A surface Ru atom (bonded to 6 Al and 4 Ru, and to N of the adsorbate; 0.2 Å above the adsorbate-free surface's top heavy atom) beside intact adsorbed SiMe3(NMe2) on bare RuAl(110) (coverage 1.00 per nm²) was studied in r²SCAN ΔSCF on r²SCAN+rVV10 geometries (remark: its lab check passed, but had no case like this), where its core-level Ru 3d5/2 binding-energy shift (relative to the substrate's own line) equals 0.15 eV, its initial-state part of the Ru 3d5/2 shift (relative to the substrate's own line) equals 0.28 eV and its final-state (screening) part of the Ru 3d5/2 shift (relative to the substrate's own line) equals -0.13 eV.